{"compound": "CaPtPdGa2", "space_group": "I-4m2", "system": "Al substituting for Ga, 1 in 10", "method": "r²SCAN", "cell length a [angstrom]": 4.226, "length of lattice vector c [angstrom]": 10.47, "average distance from the impurity site to the 5 nearest atoms [angstrom]": 2.485, "relative change in volume per atom [%]": 0.280}
{"compound": "Fe9Pt2Ni", "space_group": "P4/mmm", "method": "GGA-PBEsol", "cell length a [angstrom]": 3.708, "length of lattice vector c [angstrom]": 10.44}
{"compound": "FrAu3Se2", "space_group": "P-3m1", "system": "S_Se, 1 in 12", "method": "r²SCAN", "cell length a [angstrom]": 6.472, "length of lattice vector c [angstrom]": 5.330, "average distance from the impurity site to the 3 nearest atoms [angstrom]": 2.330, "relative change in volume per atom [%]": -0.329}
{"compound": "PdAu7", "space_group": "Fm-3m", "system": "Ni_Pd, 1 in 4", "method": "r²SCAN", "cell length a [angstrom]": 8.169, "average distance from the impurity site to the 12 nearest atoms [angstrom]": 2.853, "relative change in volume per atom [%]": -0.642}
{"compound": "HfTi4NbN6", "space_group": "Pm", "system": "Zr substituting for Ti (site 4 of 4), 1 in 8", "method": "r²SCAN", "cell length a [angstrom]": 5.343, "lattice constant b [angstrom]": 3.080, "length of lattice vector c [angstrom]": 7.512, "average distance from the impurity site to the 6 nearest atoms [angstrom]": 2.221, "relative change in volume per atom [%]": 2.133}
{"compound": "CrMnO2F2", "space_group": "Cmmm", "method": "r2SCAN+rVV10", "cell length a [angstrom]": 6.124, "lattice constant b [angstrom]": 6.708, "length of lattice vector c [angstrom]": 3.057, "theoretical density [g/cm^3]": 4.680, "average nearest-neighbor distance ⟨dNN⟩ [angstrom]": 1.905, "average nearest-neighbor distance around Cr (CN = 4) [angstrom]": 1.959}
{"compound": "Mg4Au2Sn", "space_group": "R-3m", "method": "r²SCAN", "cell length a [angstrom]": 4.637, "length of lattice vector c [angstrom]": 23.52}
{"compound": "TiSi2", "space_group": "C2/c", "system": "Be_Si (12-fold site), 1 in 20", "method": "r²SCAN", "cell length a [angstrom]": 3.526, "lattice constant b [angstrom]": 13.44, "length of lattice vector c [angstrom]": 3.559, "average distance from the impurity site to the 12 nearest atoms [angstrom]": 2.736, "relative change in volume per atom [%]": -0.885}